DFT results

bare Mo(110) versus amorphous SiO2 with 4.1 OH per nm², initial uptake of dicarbonyl(methylcyclopentadienyl)(nitrosyl)molybdenum after the inhibitor acetylacetone (enol) (100 Pa; a full layer wherever it stays), precursor at 10 Pa by transition-state theory on optB88-vdW//r²SCAN+rVV10 (no better than guessing on published processes) (remark: r2SCAN+rVV10 missed its lab check on sticking probabilities; first steps on ideal surfaces, not a film's selectivity; one patch of a glass that a learned potential made; the limits are for a further step that takes 1 s or no time; the slab has a lower form; this approach missed its lab check on selectivity; uptake on Mo(110) is rough) → lower bound on log10(r_uptake on Mo(110) / r_uptake on SiO2) at 150 °C -28.1, upper limit of log10(R_Mo(110)/R_SiO2) for uptake at 150 °C -17.1